1. HF attack on a Zn(OH)(H2O)2-SH cluster representing ZnS with Zn–S bond rupture in aqueous medium, 3 additional explicit waters, etchant concentration 1 mol/L, via initial coordination of the entering group to the metal: B3LYP-D4/C-PCM (remark: this method missed its lab check; the metal has fewer neighbors than in many solids, so may react far more easily than its film; the metal may hold too few waters; ωB97M-V's barriers on metals are below measured ones) ΔG(lower → upper point) at T = 25 °C using the barrier-determining pair from ωB97M-V 78.1 kJ/mol
2. Si-H bond cleavage in SiH(SiH3)F-H (Si cluster model) by aqueous HF, with 3 extra explicit water molecules and 1 M etchant, via an associative route: B3LYP-D4/C-PCM (remark: this method missed its lab check) ΔG(lower → upper point) at T = 25 °C using the barrier-determining pair from ωB97M-V 70.2 kJ/mol